First-principles data

We ran PET-OMat-S (machine-learned potential) on Cu4Ag3 (I4/mmm) and found that its energy of formation is 0.05 eV/atom. We ran PBEsol on Zn2Mn2HgSTe4 (P1) and found that its energy of formation is -0.22 eV/atom. We ran SOGGA11 on PdFe5Cr (R3m) (remark: doubtful: it includes the strain energy of another functional's geometry) and found that its energy of formation is 0.18 eV/atom. When Hg8Ge (I4/mmm) is calculated with r²SCAN+rVV10+SOC, the energy of formation is 0.11 eV/atom. We ran r²SCAN-L on La6O6SeS2 (P-31m) and found that its energy of formation is -3.38 eV/atom. We ran vdW-DF2 on Cu4Mo (I4/m) and found that its energy of formation is 0.30 eV/atom. When ZrCr2SiC4 (P3m1) is calculated with optB88-vdW (remark: doubtful: it includes the strain energy of another functional's geometry), the energy of formation is 0.03 eV/atom. When barium metaantimonate (P-31m) is calculated with MACE-MPA-0 (machine-learned potential), the energy of formation is -2.09 eV/atom. We ran HSE06 on Sn6CuPd (R-3) and found that its energy of formation is -0.03 eV/atom. We ran PBEsol on Ir2Nb (Fd-3m) and found that its energy of formation is -0.22 eV/atom. When Mo3Ti2 (R-3m) is calculated with MACE-MPA-0 (machine-learned potential), the energy of formation is -0.16 eV/atom. We ran PBEsol on Ag2CdSiSeTe3 (Aem2) (Cm order with 42% unlike pairs) and found that its energy of formation is -0.16 eV/atom. We ran WC on filled skutterudite Ru4CeSb12 (remark: doubtful: it includes the strain energy of another functional's geometry) and found that its energy of formation is -0.35 eV/atom. We ran HSE06 on Au2HgSiS3Se (Cm) (remark: doubtful: it relaxed to a cell whose proportions differ from the given one's by over 8%) and found that its energy of formation is -0.26 eV/atom. When PbGaLaCa (Amm2) is calculated with HSE06, the energy of formation is -0.65 eV/atom. We ran r²SCAN+rVV10 on NiInAg2F8 (P2/m) (remark: doubtful: it includes the strain energy of another functional's geometry) and found that its energy of formation is -2.01 eV/atom.